Simulation summary

[rev-vdW-DF2] hydroxylated α-cristobalite SiO2(101) (single silanols, 4.9 OH/nm²), band of the antisymmetric C-H stretch of CH3 bonded to N (the higher in wavenumber of 2 such; 5 modes per cell) at the reacting site after the step Hf-O-H* + Hf(NMe2)4 → Hf-O-Hf(NMe2)3* + HNMe2 (earlier: HfCl4 binds at O-H and loses Cl as HCl, then H2O replaces the grafted group's Cl with OH, releasing HCl (three times)), lateral cell size 1.6 nm² (remark: not checked against measurements; the product may have lower forms): absolute IR intensity A per cell (E-field perpendicular to the surface) = 18 km/mol